First-principles data

| Compound | Case | Functional | Remark | Core-level Ti 2p3/2 binding energy (from the Fermi level, calibrated to one measured line) [eV] |
|---|---|---|---|---|
| clean TiN(100) surface | surface Ti atom (bonded to 5 N, and to I of the adsorbate; 0.1 Å below the adsorbate-free surface's top heavy atom; one of 4 alike) beside intact adsorbed HfI4, θ = 0.86 nm⁻² | PBEsol ΔSCF on r²SCAN+rVV10 geometries | its lab check passed, but had no case like this; its calibration, in a metal, may not carry over | 454.76 |